We ran DFT (PBEsol) on ordered MgSe0.4Te0.6 [#119] (lattice fixed to that of Mg5S2Te3) and found that its theoretical band gap is 2.4 eV.